SiH4 adsorbed on single-layer MoSe2 without a substrate, adsorbed without dissociation, 0.66/nm²; r2SCAN+rVV10 (remark: not checked against measurements); adsorption energy (negative if bound): -0.18 eV
C6* ring-to-chain transformation on the Si-terminated (111) surface of CoSi2, chain-C6: a chain of bare carbon atoms, ring-C6: a ring of bare carbon atoms; RPBE//rev-vdW-DF2; activation barrier from the adsorbed reactant: 0.55 eV
aqueous cleavage of the Zn-O bond of Zn(OH)(H2O)2-OGa(OH)2(H2O) (a cluster model of an oxide of In, Ga, Zn or Sn, such as IGZO or ITO) by water, hydrolysis in pure water, 3 additional explicit water molecules; r2SCAN-D4/SMD//B3LYP-D4 (remark: this method missed its lab check; includes the metal's uptake of water; the metal may hold too few waters; forms with a further bridge, which can be much lower, were left out); Gibbs energy of the reactant complex relative to the separated reactants (25 °C): -14.8 kJ/mol; Gibbs energy of the transition state relative to the separated reactants (Zn-O breaks, 25 °C): 17.8 kJ/mol; Gibbs energy of the product complex relative to the separated reactants (25 °C): -0.6 kJ/mol
bare Ru(0001), surface Ru atom (bonded to 9 Ru, and to C and Hf of the adsorbate; 0.1 Å above the adsorbate-free surface's top heavy atom) beside reacted HfCp2Me2 (split into C11H13Hf (on Ru) and CH3 (on Ru)), coverage 0.99 per nm²; r2SCAN+rVV10 (remark: other products may be lower); shortest bond length Ru-Ru: 2.60 Å; longest bond length Ru-Ru: 2.76 Å; bond length Ru-C (to the adsorbate): 2.15 Å; bond length Ru-Hf (to the adsorbate): 2.72 Å
NTa [P-62m, No. 189], Cl_i defect, alternative low-energy site, Cl kicks out a host N atom and occupies its site, coordinated by 5 Ta and 6 N, 0.16 Å from the nearest ideal N position, with host N displaced off-lattice; DFT (r2SCAN) (remark: not checked against measurements; the small cell strains the interstitial, raising its energy); relative energy (above r2SCAN's most stable site, which has Cl next to 5 Ta and 3 N, host N displaced off the lattice sites; without zero-point energy): 0.09 eV
polar Pca2₁ phase of HfO2 with 3.12 cat.% V and N on 1.56% of anion sites, fully relaxed, single Hf31VO63N SQS; hybrid DFT (HSE06) (remark: not checked against measurements); calculated band gap (counting any defect levels): 3.9 eV
amorphous oxide of In and Ga in the atomic ratio 1:2, Ga atom (bonded to 5 O; to 4 O without the defect; 3.51 Å from the defect) at an O vacancy holding one H (charge -1; as H on metal; the missing O was bonded to 2 In and 2 Ga; nearest metals Ga at 1.9 Å, Ga at 2.4 Å, In at 2.5 Å, In at 2.6 Å and In at 2.7 Å); DFT (r2SCAN) (remark: not checked against measurements; a learned potential made the glass; metals trap two of the electrons, and in HSE06 such forms are almost never as stable as charge +1; without the cell's charged background, about 0.2 eV higher per unit of positive charge; with the core hole its sign may differ); initial-state Ga 1s binding-energy shift (relative to its element's mean in the defect-free film): -0.11 eV; initial-state Ga 1s binding-energy shift (relative to the same atom without the defect): -0.15 eV
amorphous InGaZnO4 cooled from the melt at 270 K/ps, O atom (neighbours Ga at 1.83 Å (which has 4 O), Ga at 1.85 Å (4 O), In at 2.30 Å (3 O); 2.96 Å from the defect) at an O vacancy holding one H (charge -1; as H on metal; the missing O was bonded to 2 In and 1 Zn; nearest metals In at 1.9 Å, In at 2.0 Å, In at 2.6 Å, Ga at 3.2 Å and Ga at 3.3 Å); LAK ΔSCF on r2SCAN geometries (remark: not checked against measurements; a learned potential made the glass; metals trap two of the electrons, and in HSE06 such forms are almost never as stable as charge +1; includes a lasting rearrangement of the glass; without the cell's charged background, about 0.2 eV higher per unit of positive charge); core-level O 1s binding-energy shift (relative to its element's mean in the defect-free film): 0.30 eV
amorphous In2O3, In atom (with a share of the trapped electrons; neighbours O at 2.10, 2.16, 2.25 and 2.43 Å; nearest metal In at 2.86 Å; 1.75 Å from the defect) at an O vacancy (charge 0; the missing O was bonded to 3 In; nearest metals In at 1.8 Å, In at 1.8 Å, In at 2.5 Å, In at 3.4 Å and In at 3.7 Å); r2SCAN ΔSCF (remark: not checked against measurements; a learned potential made the glass); core-level In 3d binding-energy shift (relative to its element's mean in the defect-free film): 0.08 eV
the aqueous equilibrium [ZnF2(H2O)4] + F⁻ ⇌ [ZnF3(H2O)2]⁻ + 2 H2O; r2SCAN-D4/SMD//B3LYP-D4 with 12 explicit outer waters (remark: the same calculation in ωB97M-V/SMD missed its lab check; the method's mean absolute error on like measurements is 1.9 log units); log10 of the binding constant at 25 °C: -1.4
gas-phase reaction Ag(NMe2) → AgH + MeN=CH2; ωB97M(2)//PBE0-D3(BJ) (remark: not checked against measurements); activation enthalpy at 298 K (one step): 147.6 kJ/mol
amorphous In-Ga-Zn-O (In:Ga:Zn = 3:1:2), O atom (bonded to 3 In and 1 Ga; 3.79 Å from the defect) at an O vacancy (charge +2; the missing O was bonded to 3 In and 1 Zn; nearest metals Zn at 1.9 Å, In at 1.9 Å, In at 2.6 Å, In at 2.9 Å and In at 3.0 Å); LAK on r2SCAN geometries (remark: such values missed their lab check; a learned potential made the glass); quadrupole coupling C_Q of ¹⁷O: 3.92 MHz
zinc-blende GaP [F-43m, No. 216], O_P defect, total magnetization (μB): 0 for q = +1, 1 for q = 0; DFT (r2SCAN) (remark: this level is far from its measurements; such barriers missed their lab check, and real ones can be far lower); Marcus capture barrier (hole capture at charge 0): 0.40 eV
fcc Cu(111) / melt-quenched TiN (≈ 10 Å) / fcc Cu(111) trilayer, lowest-energy sample out of 3 small ones, listed bottom-up, close-packed directions aligned, the two leads aligned; r2SCAN + Landauer transport (remark: this method missed its lab check on sharp joins of pure metals; a learned potential made the glass); specific resistance: 4.50 fΩ m²; mean electron reflection probability: 83.4 %; Landauer conductance per area: 0.1854 ×10¹⁵ S/m²
LaAl2Ge2 [P-3m1], r2SCAN structure; r2SCAN+SOC; mean Fermi velocity: 7.23 ×10⁵ m/s
a-Si3N4 surface bearing 4.3 NH2 groups and 4.3 NH groups per nm², reaction N-H* + HfCp(OMe)3 → N-Hf(C5H5)(OMe)2* + MeOH (HfCp(OMe)3 = (cyclopentadienyl)trimethoxohafnium) at a full inhibitor layer of acetylacetone (enol) (bound by Hacac + NH2* → C5H7O2* + NH3; 3.4 per nm²), less one molecule per cell,, 1.16 nm² supercell; r2SCAN+rVV10 (remark: one patch of a glass that a learned potential made; the slab has a lower form); reacting H-O distance at the transition state: 1.12 Å; reacting Hf-N distance at the transition state: 2.48 Å; reacting N-H distance at the transition state: 1.39 Å; reacting Hf-O distance at the transition state: 2.15 Å